At the HSE06 level, neutral antisite Ag on the Cu sublattice in AgCuGa in P-6m2, No. 187 (36-site supercell, all Δμ = 0 relative to the elemental phases) (remark: doubtful: it includes the strain energy of another functional's geometry) shows a defect formation enthalpy ΔHf of 0.2 eV.

According to MACE-MPA-0 (machine-learned potential), neutral interstitial Ta in TaPtTe5 in P2_1/m, No. 11 (28-site supercell, all Δμ = 0 relative to the elemental phases) (remark: doubtful: it includes the strain energy of another functional's geometry) has a defect formation enthalpy ΔHf of 2.3 eV.

According to DD-r²SCANH, Au substituting for Zr in Ruddlesden-Popper Ba2ZrO4 in I4/mmm (1 in 5) (remark: doubtful) has a calculated largest gap near EF of 2.645 eV.

According to TM, the (110) facet of MgNi2Sb in Fm-3m, No. 225 (10.8-Å-thick slab) has an average DOS within approximately ±0.2 eV of the Fermi level of 0.546 states/eV per atom.

According to r²SCAN+rVV10, ScPdGa5 in P4/mmm, No. 123 has an average DOS within approximately ±0.4 eV of the Fermi level of 0.310 states/eV per atom.

According to PBEsol, the (11-20) facet of SrYPt2P2 in P-3m1, No. 164 (4.1-Å-thick slab) has an average DOS within approximately ±0.2 eV of the Fermi level of 0.412 states/eV per atom.

At the r2SCAN level, As on the Bi site in La2Sc2Bi2P in I4/mmm, No. 139 (on 1 of 10 sublattice sites) shows an energy of substitution of -0.3 eV.

According to PBEsol+DMFT, Ni4In6BiSb in Amm2 has a calculated band gap Eg of 0.0 eV.

At the r2SCAN level, a neutral H interstitial defect in Cr3GaHfSe8 in R3m, No. 160 (periodic cell with 26 atoms) (remark: doubtful: the moment doesn't fit the electron count, so bands are partly filled on this k-mesh) shows a net μ_spin per cell of 18.46 μB and a maximum atom-resolved spin moment of 3.131 μB.

According to MS0, the (010) facet of Rb2TiBr4I2 in C2/m, No. 12 (15.0-Å-thick slab) has an electron affinity χ of 4.5 eV.

At the OFR2 level, a neutral N vacancy (next to 3 Mo and 1 W) in Ta2W3MoN6 in P3m1 (48-atom cell) shows an average DOS within approximately ±0.4 eV of the Fermi level of 0.566 states/eV per atom.

At the r²SCAN+D3(BJ)-ATM level, a neutral Cl interstitial in KGeVCl6 in P312 (27-atom cell) shows a net μ_spin per cell of 5 μB and a maximum atom-resolved spin moment of 1.681 μB.

At the rVV10 level, a neutral Te vacancy defect (site 3 of 9) in InSb5Te9 in P1, No. 1 (30-site supercell, all Δμ = 0 relative to the elemental phases) shows a defect formation enthalpy ΔHf of 1.5 eV.

According to HISS+SOC, the (010) facet of ScPb2BiO6 in P2_1/c, No. 14 (8.8-Å-thick slab) has a calculated smallest direct gap of 3.011 eV.

At the optB86b-vdW level, the (110) facet of SrScCuSeTe2 in Cmcm, No. 63 (11.9-Å-thick slab) (remark: doubtful: it includes the strain energy of another functional's geometry) shows a surface formation energy of 0.7 J/m².

According to HISS, Co8Au in I4/mmm, No. 139 has a magnetization M of 1.6 μB per atom.